Calculated properties

## Ga7 Pd3 in Im-3m, cubic, r2SCAN-optimized geometry
PBEsol results
Sharvin conductance per unit area through the (001) plane: 0.453 ×10¹⁵ S/m²
Sharvin conductance per unit area through the (110) plane: 0.419 ×10¹⁵ S/m²
Sharvin conductance per unit area through the (111) plane: 0.430 ×10¹⁵ S/m²

## B2 LuAu, r2SCAN-optimized geometry
HSE06 results
Sharvin conductance per unit area through the (001) plane: 0.616 ×10¹⁵ S/m²
Sharvin conductance per unit area through the (110) plane: 0.703 ×10¹⁵ S/m²
Sharvin conductance per unit area through the (111) plane: 0.753 ×10¹⁵ S/m²

## Pt5AgSi in P4/mmm, r2SCAN structure
r2SCAN with spin–orbit coupling results
Sharvin conductance per unit area through the (001) plane: 0.542 ×10¹⁵ S/m²
Sharvin conductance per unit area through the (100) plane: 0.691 ×10¹⁵ S/m²
Sharvin conductance per unit area through the (110) plane: 0.684 ×10¹⁵ S/m²
Sharvin conductance per unit area through the (101) plane: 0.687 ×10¹⁵ S/m²
Sharvin conductance per unit area through the (111) plane: 0.668 ×10¹⁵ S/m²

## Sc1 Zn2 in P63/mmc, hexagonal, r2SCAN-optimized geometry
LAK results
Sharvin conductance per unit area through the (0001) plane: 0.412 ×10¹⁵ S/m²
Sharvin conductance per unit area through the (10-10) plane: 0.501 ×10¹⁵ S/m²
Sharvin conductance per unit area through the (11-20) plane: 0.504 ×10¹⁵ S/m²
Sharvin conductance per unit area through the (10-11) plane: 0.491 ×10¹⁵ S/m²

## B2 LuZn in Pm-3m, cubic, r2SCAN-optimized geometry
PBEsol results
Sharvin conductance per unit area through the (001) plane: 0.678 ×10¹⁵ S/m²
Sharvin conductance per unit area through the (110) plane: 0.736 ×10¹⁵ S/m²
Sharvin conductance per unit area through the (111) plane: 0.724 ×10¹⁵ S/m²

## SrAu3In3 in Pmmn, r2SCAN structure, axes a < b < c
PBEsol results
Sharvin conductance per unit area through the (001) plane: 0.359 ×10¹⁵ S/m²
Sharvin conductance per unit area through the (100) plane: 0.489 ×10¹⁵ S/m²
Sharvin conductance per unit area through the (010) plane: 0.414 ×10¹⁵ S/m²
Sharvin conductance per unit area through the (110) plane: 0.471 ×10¹⁵ S/m²
Sharvin conductance per unit area through the (101) plane: 0.468 ×10¹⁵ S/m²
Sharvin conductance per unit area through the (011) plane: 0.394 ×10¹⁵ S/m²

## Al2 Ni1 Sc1 in Cmcm, orthorhombic
TASK results
remark: not checked against measurements
Sharvin conductance per unit area through the (001) plane: 0.342 ×10¹⁵ S/m²
Sharvin conductance per unit area through the (100) plane: 0.554 ×10¹⁵ S/m²
Sharvin conductance per unit area through the (010) plane: 0.398 ×10¹⁵ S/m²
Sharvin conductance per unit area through the (110) plane: 0.557 ×10¹⁵ S/m²
Sharvin conductance per unit area through the (101) plane: 0.506 ×10¹⁵ S/m²
Sharvin conductance per unit area through the (011) plane: 0.397 ×10¹⁵ S/m²

## C15 Al2Ca, r2SCAN-optimized geometry
r2SCAN results
Sharvin conductance per unit area through the (001) plane: 0.649 ×10¹⁵ S/m²
Sharvin conductance per unit area through the (110) plane: 0.642 ×10¹⁵ S/m²
Sharvin conductance per unit area through the (111) plane: 0.599 ×10¹⁵ S/m²